{"formula": "TaNbSi₃C₅", "sg": "P3m1, no. 156", "case": "under an applied pressure of 3 GPa", "xc": "LDA", "remark": "doubtful: the average over energy may be far from the value at the Fermi level itself, and can even change the other way", "DOS within ~0.2 eV of EF [states/eV per atom]": 0.355}
{"formula": "BeCu₂GeSe₄", "sg": "I4̄2m, no. 121", "xc": "PET-OMAD-S (machine-learned potential)", "average volume per atom [Å³ per atom]": 19.9}
{"formula": "Ni₆In₂C", "sg": "Fm3̄m, no. 225", "xc": "HSEsol", "calculated band gap [eV]": 0.00}
{"formula": "Mo₄SnPb₃O₁₆", "sg": "R3, no. 146", "xc": "PBEsol", "hole effective mass (harmonic mean over directions) [m₀]": 4.315, "GH [GPa]": 15.59, "Hill-averaged Young's modulus [GPa]": 38.49, "highest Gamma-point phonon wavenumber of the calculated cell [cm-1]": 915.7, "mixing energy relative to MoSnO₄ and MoPbO₄ in the P213 structure [meV atom⁻¹]": -1.877, "ν (Hill average)": 0.234}
{"formula": "ZnSnAsSb", "sg": "I2₁2₁2₁, no. 24", "xc": "HSE06", "remark": "doubtful: the gap is so narrow that the bands may be inverted", "hole effective mass (harmonic mean over directions) [m₀]": 0.054}
{"formula": "Pt₃O₈", "sg": "R3̄, no. 148", "xc": "r2SCAN-L", "average volume per atom [Å³ per atom]": 10.8}
{"formula": "ZrZn₆", "sg": "Fm3̄m, no. 225", "xc": "PBEsol", "average volume per atom [Å³ per atom]": 17.8}
{"formula": "GaAlPSb", "sg": "Pmm2, no. 25", "case": "biaxially strained by +2% in the (010) plane", "xc": "PBEsol", "remark": "without LO-TO splitting", "ω_max(Γ) [cm-1]": 386}
{"formula": "TiSn", "sg": "P6₃/mmc, no. 194", "xc": "AM05", "remark": "without LO-TO splitting", "ω_max(Γ) [cm-1]": 278}
{"formula": "Ca2HgF6", "sg": "Immm", "case": "+2.4% biaxial strain in the (001) plane", "xc": "r2SCAN", "length of lattice vector a [Å]": 3.959, "b lattice parameter [Å]": 5.618, "c [Å]": 11.37, "crystal density [g/cm3]": 5.187, "average nearest-neighbour interatomic distance [Å]": 2.356, "smallest first-neighbour distance of fluorine [Å]": 2.348}
{"formula": "Ag2CdSnSTe3", "sg": "Cm", "xc": "PBEsol", "formation energy per atom [eV atom⁻¹]": -0.19}
{"formula": "Ag2GeSe2Te", "sg": "Imm2", "xc": "HSE06", "average volume per atom [Å³ per atom]": 27.9}
{"formula": "CdZn3Se3Te", "sg": "Pmm2", "case": "+1.2% uniaxial strain along [010]", "xc": "PET-OMat-S (machine-learned potential)", "remark": "without LO-TO splitting", "ω_max(Γ) [cm-1]": 209}
{"formula": "TiRhAg₂", "sg": "I4/mmm, no. 139", "case": "under an applied pressure of 1.5 GPa", "xc": "HSE06", "average volume per atom [Å³ per atom]": 15.5}
{"formula": "1T-silicon ditelluride", "sg": "P3̄m1, no. 164", "case": "+2% uniaxial deformation along [112̄0]", "xc": "rVV10", "DOS within ~0.2 eV of EF [states/eV per atom]": 0.525, "average vF [10⁵ m/s]": 4.797, "energy difference ΔE with respect to the unstrained lattice [meV atom⁻¹]": 1.351, "axial stress under uniaxial loading (tensile positive) [GPa]": 0.698}
{"formula": "KNaIn2I3Br", "sg": "Pm", "xc": "r2SCAN", "hole effective mass (harmonic mean over directions) [m₀]": 0.870, "highest Gamma-point phonon wavenumber of the calculated cell [cm-1]": 137.3, "mixing energy relative to KNaIn₂I₄ and KNaIn₂Br₄ in the P2/m structure [meV atom⁻¹]": 6.814}
{"formula": "ordered HgSe₀.₇₅S₀.₂₅", "sg": "Amm2, no. 38", "case": "under an applied pressure of 1 GPa", "xc": "HSEsol", "calculated band gap [eV]": 0.00}
{"formula": "TiTa2N", "sg": "P4/nmm", "xc": "HISS", "average volume per atom [Å³ per atom]": 14.0}
{"formula": "Cu₂SiSe₂Te", "sg": "Imm2, no. 44", "xc": "r2SCAN-L", "calculated band gap [eV]": 0.26}
{"formula": "Mg2CdZnSe4", "sg": "Cm", "xc": "PBEsol", "hole effective mass (harmonic mean over directions) [m₀]": 0.406, "GH [GPa]": 16.62, "Hill-averaged Young's modulus [GPa]": 45.03, "ν (Hill average)": 0.355, "polycrystalline longitudinal elastic wave velocity vl [km/s]": 4.102}
{"formula": "MoCr₇", "sg": "I4/mmm, no. 139", "xc": "SCAN", "DOS within ~0.2 eV of EF [states/eV per atom]": 0.611}
{"formula": "phi-AgIn₂", "xc": "r2SCAN+SOC", "formation energy per atom [eV atom⁻¹]": -0.04}
{"formula": "Zr4Ta4ZnAu3", "sg": "I4mm", "xc": "HSE06", "average volume per atom [Å³ per atom]": 19.0}
{"formula": "Cu₂CdSnSeTe₃", "sg": "Cm, no. 8", "case": "-3% uniaxial deformation along [010]", "xc": "HSE06", "remark": "doubtful", "calculated band gap [eV]": 0.65}
{"formula": "KLi5F6", "sg": "C2/m", "xc": "HSEsol", "remark": "doubtful: it includes the strain energy of another functional's geometry", "mixing energy relative to KF and LiF in the Fm3̄m structure [meV atom⁻¹]": 118.5}
{"formula": "Cs₂SeI₄", "sg": "I4/mmm, no. 139", "case": "biaxially strained by +1.2% in the (001) plane", "xc": "WC", "average volume per atom [Å³ per atom]": 50.6}
{"formula": "InGa₂BSb₄", "sg": "Pm, no. 6", "xc": "MACE-MPA-0 (machine-learned potential)", "B0 [GPa]": 49}
{"formula": "V₂Cu₃", "sg": "I4/mmm, no. 139", "xc": "PBEsol", "remark": "without LO-TO splitting", "ω_max(Γ) [cm-1]": 277}
{"formula": "Sr₃Zn", "sg": "P4/mmm, no. 123", "xc": "PBEsol", "phonon-limited basal-plane resistivity at room temperature [μΩ·cm]": 29.70, "c-axis electron-phonon resistivity at room temperature [μΩ·cm]": 23.70, "λe-ph": 0.237, "conduction-electron mean free path at room temperature [nm]": 10.04}
{"formula": "chalcopyrite magnesium germanium arsenide", "xc": "evGW0@r2SCAN", "calculated band gap [eV]": 1.75}
{"formula": "Ba2SrMg", "sg": "P4/mmm", "xc": "PBEsol", "calculated band gap [eV]": 0.00}
{"formula": "Al₂InP₃", "sg": "P6₃22, no. 182", "xc": "SCAN", "DOS within ~0.4 eV of EF [states/eV per atom]": 0.283}